Simulation summary

crystal; case; theory; remark; length of the Ge-H bond, charge 0 [Å]; harmonic-approximation Ge-H stretch wavenumber ν̃ at q = 0 [1/cm]; anharmonic Ge-H stretch vibration wavenumber, q = 0 [1/cm]; harmonic Ge-D stretching-mode wavenumber in the 0 charge state [1/cm]; Ge-D stretch frequency including anharmonicity, defect charge 0 [1/cm]
Ge dangling bond (backed by three O) after H addition, near the GeO2/Ge(110) interface; 2.0 Å from interface 2 on the amorphous GeO2 side; r2SCAN; "one site in one model; this method missed its lab check"; 1.505; 2255; 2190; 1606; 1573